DFT results

At the HSE06 level, interstitial O near the interface of orthorhombic Hf0.5Zr0.5O2(100) on amorphous SiO2 (0.4 Å into the orthorhombic Hf0.5Zr0.5O2 from interface 1, bonded to 1 Hf + 2 O at charge +2, bonded to 1 Hf + 1 Si + 1 Zr at charge -2) (remark: one site in one model; shallow levels aren't counted; the defect moves or rebonds away from this site; its depth differs with its charge) shows a most stable charge state for E_F at the valence band maximum of orthorhombic Hf0.5Zr0.5O2 of 2 e and a lowest-energy charge state with the Fermi level at the conduction-band minimum of orthorhombic Hf0.5Zr0.5O2 of -2 e.